{"formula": "elemental silicon", "case": "S_Si–Sb_Si pair, q = 0, S = 1/2, approximately C_3v symmetry", "xc": "hybrid DFT (HSE06)", "remark": "the cell is far too small for this state", "sum of S atomic spin populations [electrons]": 0.03, "sum of Sb atomic spin populations [electrons]": 0.01, "sum of Si atomic spin populations [electrons]": 0.96}